- benzaldehyde adsorbed on α-cristobalite SiO2(101) with 2.4 OSiMe3 and 2.4 OH per nm², molecular adsorption, coverage 0.61 nm⁻²: RPBE-D3//r2SCAN+rVV10 (remark: not checked against measurements; distant slab atoms move, so it may depend on the cell's size; one of several forms of this termination; at best metastable, as a reacted form is lower in r2SCAN+rVV10) binding energy to the surface (negative if bound) -0.69 eV
- H2O adsorbed on TiN(111), with a full layer of O in the places of the next N, and H on one O in three, coverage 1.08 per nm², intact: vdW-DF2 (remark: not checked against measurements; an idealized termination) binding energy to the surface (negative if bound) -0.52 eV
- CH3NC(CH3)NCH2* on Al/Rh-terminated RhAl(110): rev-vdW-DF2 (remark: this method missed its lab check) ΔE_ads (negative for stable adsorption) -2.60 eV, formation energy referenced to gas-phase CH4, NH3 and H2 3.54 eV
- WF6 on unpassivated GaN(10-10), molecular adsorption, coverage 1.01 nm⁻²: rev-vdW-DF2//r2SCAN+rVV10 (remark: not checked against measurements; partly dissociated, with a bond stretched by over 18%) binding energy to the surface (negative if bound) -2.00 eV